CrIr3(311) in Pm-3m, cubic (film 6.8 angstroms in thickness) was studied in r2SCAN, where its net magnetic moment equals 0.55 μB/atom.
MnFe2Ni in P3m1 was studied in r²SCAN+rVV10, where its net magnetic moment equals 2.51 μB/atom.